crystal  symmetry  system  theory  remark  result
ZrCu2In  Fm-3m  at 8 GPa  GGA-PBEsol  -  calculated electronic band gap 0.00 eV
InAlSb2  R3m  +0.75% biaxial strain in the (0001) plane  r²SCAN  -  lattice parameter a 4.535 Å; lattice constant c 21.98 Å; ρ_calc 4.903 g/cc; average nearest-neighbour interatomic distance 2.722 Å; minimum distance from Sb to its nearest neighbors 2.671 Å; longest Sb–X distance (X = first-shell neighbor) 2.838 Å
Sr3GeO5  P-43m  same cell size and shape as Ba3GeO5  GGA-PBEsol  -  calculated minimum vertical band gap 2.059 eV
RbB2NbO6  R-3  -  r²SCAN  -  calculated electronic band gap 2.71 eV
CsLiCdO2  C2/m  -  MACE-MPA-0 (machine-learned potential)  without LO-TO splitting  maximum zone-center phonon frequency (no LO-TO splitting) 459 cm⁻¹
CsRbNa2S2  P4mm  -  PBEsol+D4  -  compression modulus 25 GPa
EuSb2O4I  P4/mmm  -  GGA-PBEsol  -  lattice parameter a 3.832 Å; lattice constant c 9.361 Å; ρ_calc 7.085 g/cc; average nearest-neighbour interatomic distance 2.361 Å
Sr6Te3S2Se  C2  -  GGA-PBEsol  -  static εr 13.4
AgHSe  Aem2  biaxially strained by +3% in the (100) plane, cell otherwise fixed  r2SCAN+D3(BJ)  -  average nearest-neighbour interatomic distance 1.818 Å; minimum distance from H to its nearest neighbors 1.471 Å; longest H–X distance (X = first-shell neighbor) 1.471 Å
SrLa2Se3  P-3m1  -  r²SCAN  -  intrinsic resistivity at 300 K 55.0 μΩ·cm
InGaAl6N8  P3m1  -  GGA-PBEsol  -  ΔEf -1.13 eV per atom
AlGaP2O8  C2  -  HSE  without LO-TO splitting  maximum zone-center phonon frequency (no LO-TO splitting) 1240 cm⁻¹